First-principles data

1. CaCuO2 [P4/mmm], neutral O vacancy, 32-atom cell: vdW-DF2 density of states within about 0.4 eV of the Fermi level 0.169 states/eV per atom